Calculated properties

1. Sc2AuIn (Fm-3m): r²SCAN reflectivity at 450 nm 41 %, reflectivity at 550 nm 43 %, reflectivity at 633 nm 41 %, reflectivity at 650 nm 41 %
2. LaZrCu (Cmcm): r²SCAN reflectivity at 450 nm 61 %, reflectivity at 550 nm 58 %, reflectivity at 633 nm 56 %, reflectivity at 650 nm 56 %
3. MgRh2Zn8 (C2/m): r²SCAN reflectivity at 450 nm 53 %, reflectivity at 550 nm 55 %, reflectivity at 633 nm 61 %, reflectivity at 650 nm 62 %
4. Ru2PtGa4 (I4/mmm): r²SCAN reflectivity at 450 nm 46 %, reflectivity at 550 nm 47 %, reflectivity at 633 nm 54 %, reflectivity at 650 nm 56 %
5. Y5SiSe5 (C2/m): r2SCAN+rVV10 reflectivity at 450 nm 24 %, reflectivity at 550 nm 22 %, reflectivity at 633 nm 28 %, reflectivity at 650 nm 28 %
6. elemental ruthenium (R-3m): r²SCAN reflectivity at 450 nm 75 %, reflectivity at 550 nm 74 %, reflectivity at 633 nm 72 %, reflectivity at 650 nm 72 %
7. La5PdSe4 (I4/mmm): r2SCAN+rVV10 reflectivity at 450 nm 23 %, reflectivity at 550 nm 27 %, reflectivity at 633 nm 24 %, reflectivity at 650 nm 26 %
8. Sr5InAl8 (R-3m): r²SCAN reflectivity at 450 nm 59 %, reflectivity at 550 nm 57 %, reflectivity at 633 nm 53 %, reflectivity at 650 nm 53 %
9. SrScAu2 (P4/mmm): r²SCAN reflectivity at 450 nm 43 %, reflectivity at 550 nm 38 %, reflectivity at 633 nm 46 %, reflectivity at 650 nm 49 %
10. Cu6AgAu5 (Cmmm): r²SCAN reflectivity at 450 nm 53 %, reflectivity at 550 nm 64 %, reflectivity at 633 nm 74 %, reflectivity at 650 nm 77 %
11. Cs3AgPb2Br9 (P-3m1): r2SCAN+rVV10 reflectivity at 450 nm 12 %, reflectivity at 550 nm 9 %, reflectivity at 633 nm 7 %, reflectivity at 650 nm 7 %
12. Sr2PtAu2 (C2/m): r²SCAN reflectivity at 450 nm 42 %, reflectivity at 550 nm 41 %, reflectivity at 633 nm 39 %, reflectivity at 650 nm 39 %
13. Ti2InC (P63/mmc): r²SCAN reflectivity at 450 nm 46 %, reflectivity at 550 nm 52 %, reflectivity at 633 nm 52 %, reflectivity at 650 nm 52 %
14. Ca3Ni2Cu2As4 (P-3m1): r²SCAN reflectivity at 450 nm 36 %, reflectivity at 550 nm 30 %, reflectivity at 633 nm 37 %, reflectivity at 650 nm 39 %
15. AgPdTe (F-43m): r²SCAN reflectivity at 450 nm 38 %, reflectivity at 550 nm 24 %, reflectivity at 633 nm 14 %, reflectivity at 650 nm 19 %
16. B2 W0.5Mo0.5 (Pm-3m): r²SCAN reflectivity at 450 nm 55 %, reflectivity at 550 nm 54 %, reflectivity at 633 nm 55 %, reflectivity at 650 nm 56 %
17. SrCa2Cu2 (Cmc21): r2SCAN+rVV10 reflectivity at 450 nm 58 %, reflectivity at 550 nm 67 %, reflectivity at 633 nm 72 %, reflectivity at 650 nm 72 %
18. Ba4Zn6F19 (I23): r²SCAN reflectivity at 450 nm 3 %, reflectivity at 550 nm 2 %, reflectivity at 633 nm 1 %, reflectivity at 650 nm 1 %
19. InTaI6 (C2/m): r2SCAN+rVV10 reflectivity at 450 nm 29 %, reflectivity at 550 nm 27 %, reflectivity at 633 nm 28 %, reflectivity at 650 nm 28 %
20. Ag2Au3Sn (Cmmm): r²SCAN reflectivity at 450 nm 65 %, reflectivity at 550 nm 75 %, reflectivity at 633 nm 74 %, reflectivity at 650 nm 75 %
21. orthorhombic perovskite calcium ruthenium trioxide: r²SCAN reflectivity at 450 nm 29 %, reflectivity at 550 nm 24 %, reflectivity at 633 nm 18 %, reflectivity at 650 nm 17 %
22. Y4SnPSe2 (P2/m): r2SCAN+rVV10 reflectivity at 450 nm 33 %, reflectivity at 550 nm 32 %, reflectivity at 633 nm 32 %, reflectivity at 650 nm 32 %
23. YSc2AuO (P4/mmm): r²SCAN reflectivity at 450 nm 46 %, reflectivity at 550 nm 52 %, reflectivity at 633 nm 49 %, reflectivity at 650 nm 48 %
24. Au3In2Sn (P21/m): r²SCAN reflectivity at 450 nm 83 %, reflectivity at 550 nm 83 %, reflectivity at 633 nm 82 %, reflectivity at 650 nm 83 %
25. Ni8Al2Sn (C2/m): r²SCAN reflectivity at 450 nm 49 %, reflectivity at 550 nm 59 %, reflectivity at 633 nm 62 %, reflectivity at 650 nm 62 %
26. Mg10ZnIn6 (P-31m): r²SCAN reflectivity at 450 nm 82 %, reflectivity at 550 nm 82 %, reflectivity at 633 nm 83 %, reflectivity at 650 nm 83 %
27. CaMg2Rh2 (P4/mbm): r²SCAN reflectivity at 450 nm 50 %, reflectivity at 550 nm 51 %, reflectivity at 633 nm 56 %, reflectivity at 650 nm 57 %
28. Ga2TaNb2S6 (R32): r2SCAN+rVV10 reflectivity at 450 nm 40 %, reflectivity at 550 nm 38 %, reflectivity at 633 nm 37 %, reflectivity at 650 nm 36 %
29. MgZr6Zn23 (Fm-3m): r²SCAN reflectivity at 450 nm 49 %, reflectivity at 550 nm 52 %, reflectivity at 633 nm 55 %, reflectivity at 650 nm 55 %
30. monoclinic LaCu6: r²SCAN reflectivity at 450 nm 54 %, reflectivity at 550 nm 58 %, reflectivity at 633 nm 61 %, reflectivity at 650 nm 62 %
31. CaSc3Pd8 (R3m): r²SCAN reflectivity at 450 nm 58 %, reflectivity at 550 nm 60 %, reflectivity at 633 nm 59 %, reflectivity at 650 nm 59 %
32. LaYSb (P4/nmm): r2SCAN+rVV10 reflectivity at 450 nm 35 %, reflectivity at 550 nm 36 %, reflectivity at 633 nm 39 %, reflectivity at 650 nm 39 %